Formula & Symmetry & Case & Functional & γ$_{surf}$ [J/m2] \\
\hline
TiGeSi(110) surface & F222, no. 22 & 4.3 Å thin film & PET-OMAD-S (machine-learned potential) & 1.97 \\
galena (lead sulphide) & - & (110) slab, 8.5 Å thin film & DFT-LDA & 0.44 \\